ZnSiN₂ (R-3m, no. 166), (11-20)-oriented surface, 7.1 Å film
functional: PBE+D3(BJ)
electron affinity: 4.40 eV

Ge₄S₃Se₅ (C2, no. 5), (100)-oriented surface, 5.1 Å film
functional: GGA-PBEsol
electron affinity: 4.37 eV

ferroelectric TaLiO₃ (R3c, no. 161), (11-20)-oriented surface, 10.4 Å film
functional: HSE
electron affinity: 2.88 eV

marcasite FeTe₂, (001)-oriented surface, 7.8 Å film
functional: r²SCAN
remark: doubtful
electron affinity: 4.77 eV

AlGaN₂ (P4/mmm, no. 123), (110)-oriented surface, 4.1 Å film
functional: PBE+D3(BJ)
electron affinity: 3.20 eV

ZrHfO4 (P2/c), (001) surface, 5.3 Å film
functional: RPBE
electron affinity: 1.63 eV

baddeleyite TiO₂, (001)-oriented surface, 4.9 Å film
functional: GGA-PBEsol
remark: doubtful: the cells may differ in a second way, such as a distortion that only some of them made, so their differences needn't come from the stated change
electron affinity: 4.69 eV
observed: TiO2 (rutile, P42/mnm): electron affinity 4 eV

SnGeTe₂ (P4/mmm, no. 123), (110)-oriented surface, 6.1 Å film
functional: GGA-PBEsol
electron affinity: 3.61 eV

BAlN2 (P3m1), (11-20) surface, 7.1 Å film
functional: PBE+D4
electron affinity: 2.51 eV

Ga₄TeSe₃ (Cm, no. 8), two-dimensional crystal, 2 layers
functional: PBE+D3
electron affinity: 3.60 eV

HfBa₂O₄ (I4/mmm, no. 139), (001)-oriented surface, 6.8 Å film
functional: GGA-PBEsol
electron affinity: 0.94 eV

Bi₂BrCl₅, two-dimensional crystal
functional: MS2
remark: doubtful
electron affinity: 4.13 eV

Bi₂SrO₆ (P-31m, no. 162), (11-20)-oriented surface, 11.1 Å film
functional: r²SCAN
electron affinity: 5.94 eV

2H-WTe₂, two-dimensional crystal, 2 layers
functional: rVV10
electron affinity: 3.83 eV

Ga6TeSe3S2 (Cm), sheet, 3 layers
functional: r2SCAN+rVV10
remark: doubtful
electron affinity: 4.51 eV

Ge₂Si₃ (C2/m, no. 12), (001)-oriented surface, 16.0 Å film, hydrogen-capped
functional: HSE06@PBE
electron affinity: 3.47 eV

GaAlIn₃P₅ (Cm, no. 8), (010)-oriented surface, 4.0 Å film
functional: AM05
electron affinity: 3.49 eV

HfSSe (P3m1, no. 156), two-dimensional crystal, 1 layer
functional: HSE
remark: doubtful
electron affinity: 4.82 eV

AlKF₄ (I-4m2, no. 119), (100)-oriented surface, 7.3 Å film
functional: r2SCAN+rVV10
electron affinity: 2.00 eV

SnHfS₄, two-dimensional crystal
functional: SCAN
electron affinity: 6.24 eV

Ta₂O₅ (Cmmm, no. 65), (010)-oriented surface, 13.0 Å film
functional: GGA-PBEsol
electron affinity: 4.67 eV
observed: Ta2O5 (phase not stated): electron affinity 3.3 eV

Sc₂O₃ (R-3, no. 148), (11-20)-oriented surface, 10.7 Å film
functional: GGA-PBE
electron affinity: 2.55 eV

In₂AsSb (P3m1, no. 156), (11-20)-oriented surface, 9.0 Å film
functional: r²SCAN
electron affinity: 3.97 eV

GaInSeTe, two-dimensional crystal
functional: HSE06@PBE
remark: doubtful
electron affinity: 3.63 eV